First-principles data

[r2SCAN+SOC] tetragonal Ag9GaIn2 (space group P4/mmm, no. 123), In_i^{0} center, 24-atom simulation cell, with respect to the elemental phases (remark: doubtful: it includes the strain energy of another functional's geometry): formation energy = 3.19 eV
[HSE06] rhombohedral C5Si2Ti2W (space group R3m, no. 160), W_Si^{0} center (site 1 of 2), 40-atom simulation cell, with respect to the elemental phases (remark: doubtful: it includes the strain energy of another functional's geometry): formation energy = 1.65 eV
[BEEF-vdW] orthorhombic CoPtRuV (space group Pmmm, no. 47), Va_Pt^{0} center, 32-atom simulation cell, with respect to the elemental phases (remark: doubtful: it includes the strain energy of another functional's geometry): formation energy = 2.91 eV
[TM] In5Ga2As7 (space group P1), neutral Ga vacancy (site 2 of 2), 28-atom cell, from the pure elements (remark: doubtful: it includes the strain energy of another functional's geometry): formation energy = 3.17 eV
[r2SCAN+rVV10] monoclinic AlFe6Ga2 (space group C2/m, no. 12), Al_Ga^{0} center, 27-atom simulation cell, with respect to the elemental phases (remark: doubtful: it includes the strain energy of another functional's geometry): formation energy = -0.21 eV
[PBEsol] tetragonal AlGaZr4 (space group P4/mcc, no. 124), Zr_Al^{0} center, 24-atom simulation cell, with respect to the elemental phases: formation energy = 1.51 eV
[PBEsol] cubic GePdTi (space group F-43m, no. 216), V_Pd^{0} center, 48-atom simulation cell, with respect to the elemental phases: formation energy = 2.23 eV
[AM05] orthorhombic CsSnF3 (cesium tin fluoride) (space group Pnma, no. 62), V_Cs^{0} center, 40-atom simulation cell, with respect to the elemental phases (remark: doubtful: it includes the strain energy of another functional's geometry): formation energy = 4.92 eV
[r2SCAN+SOC] hexagonal Ge3La3Sc2 (space group P63/mcm, no. 193), Ge_Sc^{0} center, 32-atom simulation cell, with respect to the elemental phases: formation energy = 0.16 eV
[rev-vdW-DF2] trigonal As2Cu2Y (space group P-3m1, no. 164), V_As^{0} center, 30-atom simulation cell, with respect to the elemental phases (remark: doubtful: it includes the strain energy of another functional's geometry): formation energy = 2.58 eV
[PBEsol] tetragonal N4NbTiZr2 (space group P4mm, no. 99), V_N^{0} center (next to 1 Ti and 5 Zr), 32-atom simulation cell, with respect to the elemental phases: formation energy = 3.35 eV
[r2SCAN+SOC] triclinic Cu11YZn (space group P-1, no. 2), B_i^{0} center, 26-atom simulation cell, with respect to the elemental phases (remark: doubtful: it includes the strain energy of another functional's geometry): formation energy = 1.24 eV
[r2SCAN+SOC] tetragonal Ca2Pt3RuSi4 (space group P-4m2, no. 115), Ru_Pt^{0} center (5-fold site), 30-atom simulation cell, with respect to the elemental phases (remark: doubtful: it includes the strain energy of another functional's geometry): formation energy = 1.27 eV
[PBEsol] orthorhombic CGe3Si2Sn2 (space group Cmm2, no. 35), V_Si^{0} center (next to 1 C), 32-atom simulation cell, with respect to the elemental phases: formation energy = 2.64 eV
[PBEsol] monoclinic Al4As8Ga3In (space group C2, no. 5), Ga_Al^{0} center (site 3 of 3), 32-atom simulation cell, with respect to the elemental phases: formation energy = 0.25 eV
[HSE06] tetragonal AlGe3Sr2Zn4 (space group P-4m2, no. 115), Al_Zn^{0} center (site 1 of 3), 30-atom simulation cell, with respect to the elemental phases (remark: doubtful: it includes the strain energy of another functional's geometry): formation energy = -0.03 eV
[PET-MAD-S 1.6 (machine-learned potential)] tetragonal GaRu (space group P4/mmm, no. 123), V_Ga^{0} center, Ga-rich chemical potentials, 32 atoms per supercell, biaxial ε∥ = -1.5% in (001): formation energy = 3.38 eV
[PET-OMAD-S (machine-learned potential)] Mg3WRh4 (space group I4/mmm), neutral Rh vacancy, 32-atom cell, from the pure elements: formation energy = 1.86 eV
[rVV10] trigonal CrSe4Te2W2 (space group P3m1, no. 156), V_Se^{0} center (site 3 of 4), 36-atom simulation cell, with respect to the elemental phases (remark: doubtful): formation energy = 2.98 eV
[PBEsol] monoclinic Cu2OSc6 (space group P21/c, no. 14), V_Sc^{0} center (site 2 of 3), 36-atom simulation cell, with respect to the elemental phases: formation energy = 2.20 eV
[BLYP] Sn2O3 (space group C2/m), neutral O vacancy (site 1 of 3), 30-atom cell, O-rich (remark: doubtful: it includes the strain energy of another functional's geometry): formation energy = 3.34 eV
[PET-MAD-S 1.6 (machine-learned potential)] triclinic NbTa4Ti2 (space group P-1, no. 2), Ta_Nb^{0} center, 35-atom simulation cell, with respect to the elemental phases: formation energy = 0.04 eV
[SevenNet-l3i5 (machine-learned potential)] CaMg11Pd (space group C2/m), neutral Ca vacancy, 52-atom cell, from the pure elements: formation energy = 1.78 eV
[MACE-MPA-0 (machine-learned potential)] rhombohedral GeSi7 (space group R3m, no. 160), V_Ge^{0} center (site 1 of 2), 48-site supercell, μ_Ge at the Ge-rich limit: formation energy = 2.61 eV
[HSE06] monoclinic Bi5S7 (space group C2/m, no. 12), V_S^{0} center (site 3 of 4), 36-site supercell, μ_S at the S-rich limit (remark: doubtful: it includes the strain energy of another functional's geometry): formation energy = 0.75 eV
[LDA] Al6NP4As (space group Pm), neutral Al vacancy (site 2 of 6), 24-atom cell, from the pure elements (remark: doubtful: it includes the strain energy of another functional's geometry): formation energy = 3.87 eV
[r2SCAN+SOC] tetragonal Mg5Pd (space group P4/mmm, no. 123), V_Pd^{0} center, 24-site supercell, μ_Pd at the Pd-rich limit (remark: doubtful: it includes the strain energy of another functional's geometry): formation energy = 1.76 eV
[r²SCAN] orthorhombic Pt2Ru3W3 (space group Pmmm, no. 47), Pt_W^{0} center (next to 4 Pt, 4 Ru and 4 W), 32-atom simulation cell, with respect to the elemental phases: formation energy = -0.16 eV
[LDA] Y10Ga3As3 (space group P-62m), neutral Ga-on-Y antisite (8-fold site), 32-atom cell, from the pure elements (remark: doubtful: it includes the strain energy of another functional's geometry): formation energy = 1.04 eV
[rVV10] BN (space group P-6m2), neutral B vacancy (site 2 of 2), 48-atom cell, B-rich: formation energy = 9.75 eV
[N12] monoclinic MgRh8Y3 (space group Cm, no. 8), V_Rh^{0} center (site 1 of 4), 36-atom simulation cell, with respect to the elemental phases (remark: doubtful: it includes the strain energy of another functional's geometry): formation energy = 2.11 eV
[optB86b-vdW] rhombohedral Mg4N8Nb3Zr (space group R-3m, no. 166), Zr_Mg^{0} center (site 1 of 2), 32-atom simulation cell, with respect to the elemental phases (remark: doubtful: it includes the strain energy of another functional's geometry): formation energy = -1.64 eV